Calculated properties

Q: What does DFT-PBE give for Fe7Ni (#229) (-3% uniaxial strain parallel to [110])?
A: The density is 8.166 g cm⁻³, the average nearest-neighbor distance is 2.435 Å, the shortest center-to-vertex distance in the Fe coordination polyhedron is 2.435 Å, the longest Fe–X distance (X = first-shell neighbor) is 2.482 Å and the mean strain normal to the load axis is 0.985 %.

Q: What does DFT-PBE give for K5NBr2 (#123)?
A: The density is 2.209 g cm⁻³, the average nearest-neighbor distance is 3.159 Å, the cell parameter a is 4.855 Å, the cell parameter along the c axis is 11.78 Å and the mean Br-site bond distance (CN = 9) is 3.679 Å.

Task: estimate the DFT-PBE result for CuInTe2 (#122).
Answer: density 5.755 g cm⁻³, average nearest-neighbor distance 2.671 Å, cell parameter a 6.293 Å, cell parameter along the c axis 12.64 Å and mean Te-site bond distance (CN = 4) 2.735 Å
Measurements on it find a density of 6.1 g/cm³ (chalcopyrite) and a = 6.195, c = 12.418 Å (chalcopyrite).

Task: estimate the DFT (r2SCAN) result for Ac2ZnSn (#225) ((001)-plane biaxial strain: -1%).
Answer: density 8.228 g cm⁻³, average nearest-neighbor distance 3.472 Å, shortest center-to-vertex distance in the Sn coordination polyhedron 3.472 Å, longest Sn–X distance (X = first-shell neighbor) 3.472 Å and (001) out-of-plane strain 1.372 %

Task: estimate the DFT-PBEsol result for Os2FeSn (#225).
Answer: density 15.57 g cm⁻³, average nearest-neighbor distance 2.679 Å, cell parameter a 6.186 Å and mean Os-site bond distance (CN = 8) 2.679 Å

Q: What does DFT-PBEsol give for β-MgPd3 (#221) (remark: doubtful)?
A: The density is 9.556 g cm⁻³.

Q: What does DFT-PBEsol give for AuInSn (#8)?
A: The density is 10.21 g cm⁻³, the average nearest-neighbor distance is 2.793 Å, the cell parameter a is 6.339 Å, the lattice parameter b is 3.643 Å, the cell parameter along the c axis is 6.066 Å and the β angle of the conventional unit cell is 90.09 deg.

Task: estimate the DFT-PBEsol result for CdSO4 (#63).
Answer: density 4.375 g cm⁻³, average nearest-neighbor distance 1.610 Å, cell parameter a 5.339 Å, lattice parameter b 8.274 Å, cell parameter along the c axis 7.166 Å and mean Cd-site bond distance (CN = 6) 2.295 Å
Measurements on CdSO4 (Pmn21) find a density of 4.691 g/cm³ (given as specific gravity).